DFT results

Crystal & System & Functional & Result \\
\hline
third transition state in the aqueous cleavage of the Si-N bond of Si(NH2)3-NH2 (a cluster model of silicon nitride) by HF2⁻ with NH4⁺ & 3 further explicit waters, etchant at 1 mol/L, its parts already together, associative path; at this point: Si-N breaks & B3LYP-D4/C-PCM & internuclear distance of the scissile Si–N bond to the leaving group 3.085 angstrom; magnitude of the unstable-mode frequency 94 cm⁻¹ \\
second intermediate in the aqueous cleavage of the Si-N bond of Si(NH2)3-NH2 (a cluster model of silicon nitride) by HF with HCl & 3 further explicit waters, etchant at 1 mol/L, its parts already together, associative path; at this point: adduct & B3LYP-D4/C-PCM & internuclear distance of the scissile Si–N bond to the leaving group 1.944 angstrom; Si–F distance to the incoming group 1.659 angstrom; angle θ between the newly formed bond and the bond to the leaving group (LG) 87 degrees \\
first activated complex in the rupture of the Si–N linkage of Si(NHSiH$_3$)$_3$-NH$_2$ (cluster representing silicon nitride) by H2O with the participation of H$_2$SO$_4$ in the aqueous phase & 3 further explicit waters, etchant at 1 mol/L, its parts already together, associative path; at this point: Si-O forms & B3LYP-D4/C-PCM & internuclear distance of the scissile Si–N bond to the leaving group 1.910 angstrom; magnitude of the unstable-mode frequency 68 cm⁻¹; length of the forming Si–O bond 2.369 angstrom; angle between the forming bond and the leaving-group bond 176 degrees \\
the transition state of the gas-phase reaction NH3 + Si(OH)(OSiH3)3 → H2O + Si(NH2)(OSiH3)3 & singlet path; second reactant: a molecular model of a lone silanol; surface modeled: silica & ωB97X-D3(BJ) & length of the forming Si–N bond 1.87 angstrom; Mayer bond order of the incipient Si···N bond 0.83 \\